First-principles data

At the r2SCAN+rVV10 level, the reaction Mo(CO)6 → MoC6O6(NH2)* (in which the surface's Si-N bond parts, with what it took from the surface in brackets) at a full inhibitor layer of butyltrihydroxysilane (bound by Si(nBu)(OH)3 + NH2* → SiC4H11O3* + NH3; 3.4 per nm²), less one molecule per cell, on amorphous Si3N4, surface groups: 4.3 NH2/nm² + 4.3 NH/nm² (lateral cell area: 1.16 nm²) (remark: one patch of a glass that a learned potential made; the reference layer relaxed to a lower form; the slab has a lower form) shows a reacting O-Si distance at the transition state of 1.84 Å, a reacting C-N distance at the transition state of 1.41 Å and a reacting Si-N distance at the transition state of 2.29 Å.